Calculated properties

the reaction cyclo[C(CH)CCCCHCH]* + O* → cyclo[C(C)CCCCHCH]* + OH* on Ru(10-15) was studied in RPBE//rev-vdW-DF2 (remark: not checked against measurements), where its surface reaction energy ΔE, each adsorbate in its own cell equals 0.44 eV.

Sc(N(CH3)2)3 adsorbed on Al/Sc-terminated Al3Sc(111) was studied in RPBE//rev-vdW-DF2 (remark: the same calculation in rev-vdW-DF2 missed its lab check), where its Ead (negative = bound) equals -0.75 eV and its formation energy relative to Sc(s), CH₄(g), NH₃(g) and H₂(g) equals 5.18 eV.